Computed values

## phosphosilicate glass with one P to eight Si (modelled as Si32P4O74), reaction P-O + CH3OH → P-OCH3 + H-O of one molecule with one P-O bond, at one 1.58 Å bond picked for a low transition state, with the attacked P bonded to 4 O, and the leaving O to 1 P and 1 Si at an angle of 137° to the bond, at the transition state
r²SCAN+rVV10 results
remark: the glass is a bond-switching model; other bonds change too; the highest of 2 saddles; the H passes by way of another atom; a higher saddle may lie on the way
internuclear distance r between the attacked phosphorus and the leaving oxygen: 2.24 Å
P(attacked)–O(molecule) distance: 1.58 Å
separation of the migrating hydrogen from the molecule-derived oxygen: 3.22 Å
distance between the leaving O and the transferred H: 1.71 Å